Calculated properties

Cu3In2GaSe6 [C2, monoclinic] / r2SCAN+rVV10 / formation energy: -0.54 eV/atom
Y4ZnS2 [Cmcm], (130) surface / r2SCAN meta-GGA / surface energy: 0.90 J/m2
Cd2SiS4 [I-42m, tetragonal] / AMSET without the carriers' screening of phonons (r2SCAN's bands fitted to HSE06's, with spin-orbit coupling) / mobility of electrons at 600 K by AMSET: 31 cm²/(V s) / peak power factor with electrons at 600 K by AMSET: 2.6 μW/(cm K²) / Seebeck coefficient with 10¹⁹ electrons per cm³ at 600 K by AMSET: -221 μV/K / peak figure of merit with electrons at 600 K for an assumed lattice: 0.13 / mobility of electrons at 600 K by AMSET along the second-best axis: 32 cm²/(V s) / rate at which polar phonons scatter electrons in the pure crystal at 600 K: 198.9 per ps
SrBiVO5 [P-1, triclinic] / Meep, on r2SCAN with the gap of HSE06 / wire-grid extinction ratio at 365 nm: 0.0 dB / wire-grid transmittance at 365 nm: 96 %
TiIr3Al2 [P-3m1, trigonal], (0001) surface / r2SCAN meta-GGA / surface energy: 1.85 J/m2
SrSn2O5 [Pbam, orthorhombic] / r2SCAN meta-GGA / formation energy: -2.23 eV/atom
Hf2V2C3 [C2/m], (101) surface / r2SCAN meta-GGA / work function: 3.76 eV
Pr4As3Se [Cmmm] / anisotropic Eliashberg theory in r2SCAN / superconducting temperature by anisotropic Eliashberg theory in r2SCAN, with any correction for spin-orbit coupling: 0.0 K
Sc5Ga2Sb2 [Cmce] / r2SCAN meta-GGA / spin polarisation of the current, negative for the minority spin: 68 % / lowest plasma frequency of any direction: 0.82 eV / highest plasma frequency of any direction: 1.44 eV / resistivity times mean free path: 65.9 10⁻¹⁶ Ω m² / resistivity times mean free path, along the best axis: 46.3 10⁻¹⁶ Ω m² / resistivity times mean free path, along the worst axis: 130.5 10⁻¹⁶ Ω m²
Zr6MnZn5 [Immm, orthorhombic] / r2SCAN meta-GGA / bulk modulus: 120 GPa
zinc blende CuCl, (110) surface / r2SCAN meta-GGA / surface energy: 0.07 J/m2
La6WO12 [R-3, rhombohedral] / strained cells' stresses (r2SCAN) / longitudinal modulus, as AMSET was given it: 204 GPa
ecandrewsite (ZnTiO3), temperature: 300 / Boltzmann equation in r2SCAN+U / mean lattice thermal conductivity in r2SCAN+U at 300 K: 6.40 W/(m K) / lattice thermal conductivity in its worst direction at 300 K by the Boltzmann equation in r2SCAN+U: 5.56 W/(m K) / ratio of the best direction's lattice thermal conductivity to the worst's at 300 K by the Boltzmann equation in r2SCAN+U: 1.21 / mean width of the phonons, as a share of their frequency, at 300 K by the Boltzmann equation in r2SCAN+U: 3.11 % / share of the lattice thermal conductivity that is tunnelling between modes at 300 K by the Boltzmann equation in r2SCAN+U: 8.56 %
CaCuAs2 [Pnma, orthorhombic] / r2SCAN meta-GGA / bulk modulus: 62 GPa
Ac2TeSe [R-3m] / r2SCAN+rVV10 / density: 8.04 g/cm³ / energy above competing phases: -2 meV/atom / cohesive energy: 5.19 eV/atom / states at Fermi level: 0.39 per eV per atom
ordered Hg0.5Zn0.5Se [R3m, rhombohedral] / r2SCAN+rVV10 / formation energy: -0.50 eV/atom